DFT results

Ga5AlN6 in Cm, neutral Al on the Ga site (Al_Ga) (site 1 of 5), 36-atom cell, from the pure elements / vdW-DF-C09 (remark: doubtful: it includes the strain energy of another functional's geometry) / formation energy: -1.89 eV
LaIn3 (1 1 1) in Pm-3m, 8.1 Å film / revPBE / work function: 3.41 eV
ordered Cd0.5Zn0.5Se (11-20) in P3m1, 6.3 Å film / PBEsol / ionization potential: 5.90 eV
InN (1 1 0) in F-43m, 12.5 Å film / PBE+rVV10L / electron affinity: 4.86 eV [measured: InN (P63mc): electron affinity = 5.8 eV (approximate)]
Zn2LaCAs in P4mm / PBE (remark: doubtful) / density of states within about 0.4 eV of the Fermi level: 0.135 states/eV per atom
ordered Al0.5Ga0.5P0.5As0.5 in Pm / PET-OMAD-S (machine-learned potential) / formation energy: -0.42 eV/atom
ordered NbAs0.5P0.5 in Cm, Hf substituting for Nb (Hf_Nb) (site 5 of 6), 16.7% Hf / r²SCAN (remark: doubtful) / density of states within about 0.4 eV of the Fermi level: 0.384 states/eV per atom
BaPbSn2O6 (1 0 0) in I-42m, 5.8 Å film / PET-OMat-S (machine-learned potential) / surface energy: 0.65 J/m2
cubic Na3SbSe4 in I-43m, (001) surface, 18.5 Å film / revPBE+D3(BJ) / electron affinity: 4.64 eV
Zr2N in P42/mnm, (100) surface, 5.4 Å film / PBE / density of states within about 0.2 eV of the Fermi level: 1.289 states/eV per atom
WGeSi (1 1 0) in I4mm, 9.2 Å film / PBE (remark: doubtful: it includes the strain energy of another functional's geometry) / surface energy: 1.91 J/m2
fergusonite YNbO4 in C2/c, (010) surface, 16.4 Å film / PET-OMat-S (machine-learned potential) / surface energy: 1.01 J/m2
NiSnSb2 in R3m / PET-OMat-S (machine-learned potential) / bulk modulus: 51 GPa
TlBiSe2 (11-20) in R-3m, 10.8 Å film / MACE-MPA-0 (machine-learned potential) / surface energy: 0.33 J/m2
MoTe2 in P2_1/m, 2D form, 2 layers / PBE+D3(BJ) / mean distance to the nearest neighbour: 2.725 Å / height between the outermost atoms: 10.72 Å / mean spacing of the layers: 6.625 Å
ordered Sn0.25Ge0.375Si0.375 in Cm / PBE / shear modulus (Hill average): 33.20 GPa / Young's modulus (Hill average): 83.31 GPa / Poisson's ratio (Hill average): 0.255 / Vickers hardness (empirical estimate): 5.014 GPa